Formula	Symmetry	Method	Effective mass of electrons [m_e]
ordered Ge₀.₆₈₇₅Si₀.₃₁₂₅O₂	P4̄	r²SCAN, without spin-orbit coupling, over all directions	0.55
Be₄ZnSe₅	P2₁	r²SCAN+rVV10, without spin-orbit coupling, over all directions	0.51
LiI	Fm3̄m	r²SCAN+rVV10	0.57
Mn₄SrS₅	R3̄m	r²SCAN+rVV10	0.94
Ag15CuTa15NbO48	P1	r²SCAN, over all directions	0.60
LiNaTe	Pnma	r²SCAN, over all directions	0.24
RuTiBiO₆	P312	r²SCAN+rVV10	2.71
ZnGeN₂	P3m1	r²SCAN, without spin-orbit coupling, over all directions	0.18